According to DFT-r2SCAN, Au diffusing interstitially in molybdenum monophosphide [No. 187] has a net Bader charge of the Au atom in the transition state of -0.62 e, a magnetic moment of Au at the transition state of 0 μB, a V$_{rel}$ (saddle point) of 22.9 Å³, a shortest Au–P separation in the transition-state geometry of 2.27 Å and a shortest Au–Mo separation in the transition-state geometry of 2.49 Å.
According to r2SCAN on r2SCAN+rVV10 geometries, a surface Au atom (bonded to 9 Au, and to Mo of the adsorbate; level with the adsorbate-free surface's top heavy atom; Au-Au 2.82 to 2.97 Å, Au-adsorbate Mo 3.12 Å) beside the adsorbed product of the step MoCl5 → MoCl4* + Cl* on clean Au(111) (surface coverage 0.86 nm⁻²) (remark: the real surface's full reconstruction is left out; the product may have lower forms) has a ground-state q$_{Bader}$(Au) of 0.00 e and a Bader charge on Au in the core-hole state, including the charge of the hole of 0.33 e.
At the DFT-r2SCAN level, cleavage through a sheet of Au on Mo sites in the (100) plane of Mo [Im-3m] (2.52 Au per nm² or 1 per 4 primitive cells of the plane, neutral cell, cut between atomic planes 1.58 Å apart, with Au on the relaxed surface after cleaving) (remark: r2SCAN probably overstates the clean faces' magnetism) shows a net Bader charge of gold of -0.90 e, a shortest Au-Mo interatomic distance of 2.771 Å and a z(Au) − z(topmost host atom) of 0.25 Å.
According to DFT-r2SCAN, Au migration by the interstitial mechanism in V2N [P-31m] has a gold Bader net charge in the minimum-energy state of -1.51 e, an Au magnetic moment in the lowest-energy configuration of 0 μB, a ground-state relaxation volume of 22.4 Å³ and a shortest Au-V distance in the lowest-energy state of 2.32 Å.
At the DFT-r2SCAN level, an Au interstitial defect ($\mathrm{Au_{i}}$) in 4H-carborundum (4H polytype, charge +1, on the Si site with 4 C at 1.89 to 1.90 Å, atom: Au with 4 C at 2.05 to 2.44 Å and 1 Si at 2.27 Å, part of the defect) shows an Au Bader charge q (ground state) of -0.23 e.